a-HfO2 on a-InGaZn4O7, Zn atom (bonded to 3 O at 1.99 to 2.06 Å and 1 N at 2.00 Å; bonded to the added N; 7.0 Å into the amorphous InGaZn4O7 from the interface) at N on O's site with added H (charge 0; 6.8 Å into the amorphous InGaZn4O7 from the interface) in a stack
functional: r2SCAN ΔSCF on HSE06 geometries
remark: atoms' shifts narrowly missed their lab check; one small model of the interface
core-level Zn 2p binding-energy shift (relative to the mean line inside the amorphous InGaZn4O7 without the defect): -0.10 eV

InAs (F-43m) with Zr replacing 3.12% of the In atoms (5.6×10²⁰ cm⁻³), periodic array of neutral dopants, at the undoped r2SCAN+rVV10 lattice, site symmetry 222, no spin-orbit coupling
functional: TASK on r2SCAN geometries
remark: not checked against measurements; another form is close in energy, and other methods may prefer it; dopant states pin the Fermi level, so the carrier count is an estimate
mean energy of the minority-spin Zr d level in the conduction band (above the valence band edge): 2.50 eV
bottom of the minority-spin Zr d level in the conduction band (above the valence band edge): 2.17 eV
top of the minority-spin Zr d level in the conduction band (above the valence band edge): 3.02 eV
filling of the minority-spin Zr d level in the conduction band: 0.0 %
share on Zr of the minority-spin Zr d level in the conduction band: 40 %

C (carbon) [#227], nearest-neighbor S_C–Mg_C pair, charge +1, spin 1/2, about C3v symmetry, nucleus: C with 4 C at 1.54 to 1.57 Å, 2.55 Å from the atom with the most spin, mean of 3 alike
functional: HSE06
isotropic ¹³C hyperfine coupling a: 11.0 MHz
axial ¹³C hyperfine coupling b (A∥ = a + 2b): 0.68 MHz
net spin on the atom (in its Voronoi cell): 0.007 electrons
net s spin on the atom (in its PAW sphere): 0.002 electrons
net p spin on the atom (in its PAW sphere): 0.003 electrons

O-site vacancy in 14:1 In:W amorphous oxide (cation atomic ratio), averaged over sites
functional: HISS + transition-state theory with r2SCAN prefactors
remark: a learned potential made the glass; not checked against measurements; leaves out hops that are too fast for the theory, which lowers the mean
log10 of the lowest-barrier hop's rate per second (charge +2, the vacancy moves, at 100 °C): 3.9
log10 of the lowest-barrier hop's rate per second (charge +2, the vacancy moves, at 250 °C): 6.4
log10 of the lowest-barrier hop's rate per second (charge +2, the vacancy moves, at 400 °C): 7.9

gas-phase protolysis TaH3Cp2 + CH3C(O)OH → TaH2(CH3C(O)O)Cp2 + H2
functional: PBE0-D3(BJ)//ωB97X-D3(BJ)
remark: the same calculation in ωB97M-V missed its lab check on activation energies; part of the path wasn't followed, so the barrier may be higher
activation enthalpy at 298 K (from separated reactants, singlet path): 76.4 kJ/mol

amorphous In-Zn-O with In:Zn = 2:1, Zn atom (bonded to 5 O at 2.03 to 2.25 Å) (the lower in coupling of 2 such), defect-free, melt-quenched sample 5
functional: HSE06 on r2SCAN geometries
remark: such values missed their lab check; a learned potential made the glass
quadrupole coupling C_Q of ⁶⁷Zn: 14.8 MHz

amorphous multicomponent oxide with In, Ga and Zn cations in a mole ratio of 3:2:1, O atom (neighbours In at 2.09 Å (which has 5 O), In at 2.10 Å (5 O), In at 2.14 Å (6 O); 2.57 Å from the defect) at interstitial H (charge -1; as H on metal; nearest metals In at 1.8 Å, In at 2.2 Å, Ga at 3.0 Å, Zn at 3.6 Å and In at 3.7 Å)
functional: LAK on r2SCAN geometries
remark: such values missed their lab check; a learned potential made the glass; usually not the lowest form at this charge; includes a lasting rearrangement of the glass; the sign means little, as η is near 1
quadrupole coupling C_Q of ¹⁷O: 3.92 MHz
field-gradient asymmetry η: 0.96

amorphous In-Ga-O with In:Ga = 2:1, O atom (bonded to 3 In; 3.93 Å from the defect) at an O vacancy holding one H (charge +1; as H on metal; the missing O was bonded to 1 In and 2 Ga; nearest metals Ga at 1.9 Å, Ga at 2.5 Å, In at 2.6 Å, In at 2.9 Å and Ga at 3.6 Å)
functional: r²SCAN
remark: such values missed their lab check; a learned potential made the glass
quadrupole coupling C_Q of ¹⁷O: 4.03 MHz
field-gradient asymmetry η: 0.58

restructured bare (0001)-oriented beta-Si3N4 surface after exchanging 1.3 × 10¹⁴ N atoms/cm² for 3 Br apiece, removal of one surface atom as SiBr4(g), A = 1.50 nm² per surface cell
functional: r2SCAN+rVV10
remark: not checked against measurements; a rebuilt layer, which a real surface needn't reach; an upper bound
removal energy (at the easiest site found, with any ligands taken from the surface): 9.87 eV

amorphous InGaZnO4 quenched at 3 K/ps, H atom (neighbours In at 1.93 Å (which has 5 O), In at 2.02 Å (4 O); nearest O at 2.63 and 2.63 Å) at an O vacancy holding two H (charge +2; as one H on metal and a hydroxyl; the missing O was bonded to 2 In and 2 Zn; nearest metals In at 2.1 Å, In at 2.1 Å, Zn at 2.2 Å, Zn at 2.5 Å and Ga at 3.4 Å)
functional: HSE06 on r2SCAN geometries
remark: such values missed their lab check, which had only other elements; a learned potential made the glass; the sign means little, as η is near 1
quadrupole coupling C_Q of ²H: 0.029 MHz
field-gradient asymmetry η: 0.93

monoclinic zirconia [#14], nearest-neighbor H_i–Mg_Zr pair, charge 0, spin 1/2, about C1 symmetry, nucleus: Mg with 6 O at 2.05 to 2.35 Å and 1 H at 2.12 Å, part of the defect, 2.56 Å from the atom with the most spin
functional: DD-PBE0 on HSE06 geometries
remark: this charge is never the stable one
quadrupole coupling eQVzz/h of ²⁵Mg: -4.85 MHz
net spin on the atom (in its Voronoi cell): 0.002 electrons

HfSiO4 [I41/amd], F on O's site next to Ti on Hf's site, charge 0, spin 1/2, about Cs symmetry, nucleus: F with 1 Si at 1.65 Å and 1 Hf at 2.23 Å, part of the defect, 2.77 Å from the atom with the most spin
functional: r2SCAN on HSE06 geometries
remark: in a test radical the isotropic part was over 25% off the all-electron value
isotropic ¹⁹F hyperfine coupling a: 128 MHz
axial ¹⁹F hyperfine coupling b (A∥ = a + 2b): 16.4 MHz

amorphous multicomponent oxide with In, Ga and Zn cations in a mole ratio of 2:1:2, Zn atom (bonded to 4 O at 1.94 to 2.01 Å), defect-free, melt-quenched sample 6
functional: HSE06 on r2SCAN geometries
remark: such values missed their lab check; a learned potential made the glass
quadrupole coupling C_Q of ⁶⁷Zn: 11.4 MHz

bare (0001)-oriented cobalt surface, C atom (in CH3; bonded to 3 H, and to 3 Co of the surface) of reacted ZnMe2 (split into CH3Zn (on Co) and CH3 (on Co)), at a coverage of 1.19/nm²
functional: RPBE ΔSCF on r2SCAN+rVV10 geometries
remark: not checked against measurements; other products may be lower
core-level C 1s binding-energy shift (relative to C bonded to 3 H and Zn in gaseous ZnMe2, after adding the adsorbate-free surface's work function): -0.90 eV

aluminum-doped tetragonal ZrO2 (P42/nmc) with a dopant cation fraction of 12.5%, compensating oxygen vacancies at a site fraction of 3.12% and the dopants filling neighboring cation planes one by one along the polar phase's c direction, no external stress, supercell composition Zr28Al4O62
functional: LDA
remark: the same calculation in r2SCAN+rVV10 missed its lab check; the polar phase is strongly distorted
energy relative to the polar Pca21 phase: -27.1 meV per formula unit

silicon-I, nearest-neighbor S_Si–Au_Si pair, net spin moment: 1 μB for charge 0, 0 μB for charge -1
functional: r²SCAN
remark: from an extrapolated curve; such barriers missed their lab check, and real ones can be far lower
Marcus capture barrier (electron capture at charge 0): 0.03 eV
classical capture barrier from the configuration-coordinate curves (hole capture at charge -1): 0.90 eV
Marcus capture barrier (hole capture at charge -1): 0.99 eV

bixbyite In2O3 [Ia-3], Hf on In's site next to N on O's site, charge 0, on the In site with 6 O at 2.13 to 2.23 Å, atom: N with 1 Hf at 2.07 Å and 3 In at 2.13 to 2.20 Å, part of the defect
functional: HSE06 ΔSCF on r2SCAN geometries
remark: such values missed their lab check
core-level N 1s binding-energy shift (relative to N on O's site at charge -1): 0.42 eV

initially bare TiN(111), ending in Ti, then modified (N replaced by 3 Cl: 3.2 per nm²), recoil ejection of Cl from the surface, outermost Cl atom with 3 Cl-Ti bonds to the surface, 5.047 eV recoil along the outward surface normal, 0.93 nm² cell, 0 K, single trajectory
functional: r2SCAN molecular dynamics
magnetic moment within the Cl's atomic spheres (at 10.07 fs): 0.00 μB
magnetic moment within the Cl's atomic spheres (at 21.82 fs): 0.00 μB
magnetic moment within the Cl's atomic spheres (at 35.43 fs): 0.01 μB
magnetic moment within the Cl's atomic spheres (at 48.54 fs): 0.01 μB
magnetic moment within the Cl's atomic spheres (at 65.38 fs): 0.13 μB
magnetic moment within the Cl's atomic spheres (at 85.03 fs): 0.28 μB

otherwise Cl-covered Ge(001)-2×1, reaction I* + H* → HI(g) (recombinative desorption) at the two atoms of one dimer (Ge-I and Sn-H), 2.56 nm² cell
functional: r2SCAN+rVV10
I-H distance at the transition state (a bond that the reaction forms): 1.76 Å
Sn-H distance at the transition state (a bond that the reaction breaks): 2.30 Å
Ge-I distance at the transition state (a bond that the reaction breaks): 2.76 Å
lower bound on the transition state's imaginary frequency: 96 cm-1

bare (110)-oriented tungsten surface, surface W atom (bonded to H and 10 W, and to Si of the adsorbate; level with the adsorbate-free surface's top heavy atom; one of 2 alike) beside reacted SiH3Cl (split into SiH3 (on W) and Cl (on W)), at a coverage of 0.88/nm²
functional: r2SCAN on r2SCAN+rVV10 geometries
remark: other products may be lower
Bader charge of W (ground state): 0.13 e
Bader charge of W (with the core hole, counting its charge): -0.51 e
range of the initial-state W 4f7/2 shifts over the like atoms (highest less lowest): 0.07 eV

[Ga(C5H8NO2)(H2O)4]2+ cation in aqueous media, octahedral, singlet, ligand bound by 1 amine N and 1 carboxyl O; ligand, in any protonation state: L-prolinate
functional: B3LYP-D4/C-PCM with no outer waters
highest harmonic wavenumber: 3796 cm-1

alpha-Al2O3 [R-3c], C on Al's site next to Si on Al's site, charge +1, spin 1/2, about C3 symmetry, nucleus: Si with 6 O at 1.77 to 1.87 Å, part of the defect, 3.58 Å from the atom with the most spin
functional: r2SCAN on HSE06 geometries
remark: the isotropic part lacks core polarization
isotropic ²⁹Si hyperfine coupling a: -0.80 MHz
axial ²⁹Si hyperfine coupling b (A∥ = a + 2b): -0.26 MHz

germanium (100) surface in the 2×1 reconstruction with one hydrogen atom at each end of every dimer, etch step (*Ge)2(*GeH)Ge(OH) + H2O(g) + NH3(g) → (*Ge)(*GeH)Ge(OH)2 + *GeH + NH3(g) (H2O breaking the Ge-Ge back bond, with NH3 as the proton's relay), 1.28 nm² slab model
functional: r2SCAN+rVV10
zero-point correction to the activation barrier (from the adsorbed state): -0.13 eV
zero-point correction to the transition-state energy (relative to the separated reactants): 0.03 eV
zero-point correction to the co-adsorption energy of both molecules before reaction: 0.16 eV
zero-point correction to the reaction energy (from the separated reactants to the separated products): -0.01 eV

MoOCl3 adsorbed on Al-precovered Mo(110) with 14.3 Al atoms per nm², lateral cell area: 1.12 nm²
functional: optB88-vdW//rev-vdW-DF2
remark: the same calculation in rev-vdW-DF2 missed its lab check on clean surfaces; it may split as it lands
adsorption energy (negative if bound): -3.51 eV

CuAl2 (copper dialuminide) [#140], K diffusing by the vacancy mechanism, on the Al sublattice, in a pair with one Al vacancy
functional: optB86b-vdW on r2SCAN geometries
remark: the same calculation in r2SCAN missed its lab check
activation energy of diffusion at a fixed vacancy concentration: 0.49 eV

wurtzite ZnO [P63mc], interstitial Na, charge +1
functional: HSE06
on-site force constant of Na (softest direction): 8.2 eV/Å²
on-site force constant of Na (intermediate direction): 11.9 eV/Å²
on-site force constant of Na (stiffest direction): 11.9 eV/Å²

4H-silicon carbide, S_C defect, 4H polytype, charge +1, spin 1/2, on the hexagonal site of C, about Cs symmetry, nucleus: Si with 3 C at 1.84 Å and 1 S at 2.31 Å, with the most spin
functional: HSE06
remark: the isotropic part lacks core polarization
isotropic ²⁹Si hyperfine coupling a: -53.4 MHz
axial ²⁹Si hyperfine coupling b (A∥ = a + 2b): -30.4 MHz

a bilayer of HfSSe (Se-Hf-S from the bottom) on HfSSe (S-Hf-Se from the bottom) sliding from AbC AbC to AbC BcA stacking, sites lettered from the bottom, anions in capitals
functional: optB86b-vdW
remark: not checked against measurements
lattice constant (fixed at the lone layer's): 3.669 Å

the reaction HfBr* → Hf* + Br* on Hf/N-terminated HfN(100)
functional: r2SCAN+rVV10//rev-vdW-DF2
remark: the same calculation in rev-vdW-DF2 missed its lab check
activation barrier from the adsorbed reactant: 0.65 eV

the gas-phase oxidative addition Ru(dmbd)(CO)2 + PH3 → RuH(dmbd)(PH2)(CO)2, dmbd: 2,3-dimethylbutadiene
functional: r2SCAN-D4//ωB97X-D3(BJ)
remark: the same calculation in ωB97M-V missed its lab check on transition metals' reaction enthalpies; a species has a lower, rearranged form
reaction enthalpy at 298 K: -60.4 kJ/mol

amorphous multicomponent oxide with In, Ga and Zn cations in a mole ratio of 3:1:2, O atom (neighbours Ga at 1.82 Å (which has 4 O), Ga at 1.85 Å (4 O), In at 2.17 Å (5 O)), defect-free, melt-quenched sample 5, broadened by 1 eV, energy scale aligned to the experimental peak of ZnO
functional: LAK with a full core hole on r2SCAN geometries
remark: not checked against measurements; a learned potential made the glass
peak cross-section of the O K-edge absorption (1st of 2 peaks): 1.22 Mb
peak cross-section of the O K-edge absorption (2nd of 2 peaks): 0.34 Mb

vapor-phase ligand metathesis of HfH2(CH3O)2 with AlH3 giving HfH3(CH3O) and AlH2(CH3O)
functional: ωB97M-V//ωB97X-D3(BJ)
remark: not checked against measurements; the saddle lies below the separated products
activation enthalpy at 298 K (from separated reactants, singlet path): -59.2 kJ/mol